Calculated properties

Task: estimate the EAM (force field) result for monoclinic Ta₃W (space group P2/m, no. 10).
Answer: V/N 17.4 Å^3/atom

Q: What does HSE06 give for AgCuF6 (space group P312)?
A: The V/N is 12.0 Å^3/atom.

Task: estimate the HISS result for trigonal Sn₂PtS₃Se₃ (space group P3m1, no. 156) (-2.4% [0001] uniaxial strain).
Answer: calculated Eg (direct) 2.140 eV

Q: What does PET-OMat-S (machine-learned potential) give for orthorhombic Y₂PdGe (space group Amm2, no. 38)?
A: The V/N is 23.0 Å^3/atom.

Q: What does HSE06 give for W2CSi (space group Pmm2)?
A: The lowest zone-center optical phonon frequency (negative if imaginary) is 118.5 cm⁻¹.

Task: estimate the r²SCAN result for MgLa3O (space group Pm-3m).
Answer: bulk resistivity at room temperature 26.2 micro-ohm cm

Q: What does r²SCAN give for LaPtSb (space group Cmcm)?
A: The electronic density of states near the Fermi level (within about 0.4 eV) is 0.383 states/eV per atom and the largest normal-mode wavenumber at the simulation cell's Brillouin-zone center is 193.3 cm⁻¹.

Q: What does MACE-MPA-0 (machine-learned potential) give for orthorhombic Na₂PbBr₄ (space group Cmmm, no. 65)?
A: The V/N is 33.7 Å^3/atom.

Task: estimate the r2SCANh result for rhombohedral Mg₂CdZnO₄ (space group R3̄m, no. 166) (external pressure of 5 GPa).
Answer: calculated band-gap energy 3.40 eV

Q: What does HSE06 give for rhombohedral HfZrCO (space group R3m, no. 160)?
A: The electronic density of states near the Fermi level (within about 0.2 eV) is 0.060 states/eV per atom.

Q: What does LDA give for monoclinic Na₃Bi₂SbTe₆ (space group C2/m, no. 12) (remark: doubtful: it includes the strain energy of another functional's geometry)?
A: The formation energy referenced to the R3̄m phases of NaBiTe₂ and NaSbTe₂ is 0.721 meV atom⁻¹.

Q: What does r²SCAN give for WVC2 (space group Amm2)?
A: The electron-phonon coupling parameter is 1.221 and the conduction-electron mean free path at room temperature is 1.712 nm.

Q: What does HSE06 give for Ca3La3AsP2S3 (space group Cm)?
A: The heat of formation is -1.98 eV/atom.

Task: estimate the PBEsol result for cubic SrCaAuSb (space group F4̄3m, no. 216).
Answer: B0 47 GPa

Task: estimate the vdW-DF3-opt2 result for orthorhombic NbIrRhPt (space group Pmmm, no. 47).
Answer: heat of formation -0.61 eV/atom

Q: What does PBEsol give for 211 MAX phase Ti₂AlC?
A: The bulk resistivity at room temperature is 11.2 micro-ohm cm.
In the lab, it shows a resistivity of 22.6 μΩ cm (298 K, electrical conductivity).

Task: estimate the PET-MAD-S 1.6 (machine-learned potential) result for tetragonal BaAg₂InSn (space group I4̄m2, no. 119) (remark: without LO-TO splitting).
Answer: highest Γ-point phonon frequency 133 cm⁻¹

Task: estimate the HISS result for orthorhombic ordered Hf₀.₂₅Zr₀.₇₅C (space group Cmmm, no. 65).
Answer: calculated band-gap energy 0.00 eV

Task: estimate the HSEsol result for monoclinic Hf₅InPt₄ (space group C2/m, no. 12).
Answer: calculated band-gap energy 0.00 eV

Q: What does MACE-MPA-0 (machine-learned potential) give for tetragonal Ti₂TaWN₄ (space group I4/mmm, no. 139)?
A: The heat of formation is -1.16 eV/atom.

Task: estimate the HSE06 result for tetragonal Ag₂ZnZrTe₄ (space group I4̄, no. 82).
Answer: calculated Eg (direct) 1.841 eV and hole eff. mass (directional harmonic avg.) 0.524 m_0

Task: estimate the HSE06 result for rhombohedral Cs₃AuC₄N₄ (space group R3c, no. 161).
Answer: calculated band-gap energy 5.48 eV

Q: What does r2SCAN+D3(BJ) give for monoclinic NbOClBr₂ (space group C2, no. 5) (-0.8% [100] uniaxial strain)?
A: The elastic strain energy is 0.119 meV atom⁻¹ and the uniaxial stress σ (positive in tension) is -0.192 GPa.

Q: What does EAM (force field) give for Mg2TaCu (space group I4/mmm)?
A: The B0 is 76 GPa.